Task: estimate the r2SCAN meta-GGA result for IrCuZn6 [Pmm2].
Answer: cell parameter a 4.266 angstrom, b 5.308 angstrom and cell parameter along the c axis 4.750 angstrom

Q: What does r2SCAN meta-GGA give for the TaTi$_2$O$_6$(001) surface [P4$_2$/mnm] (13.4 Å thick layer)?
A: The work function Φ is 3.2 eV.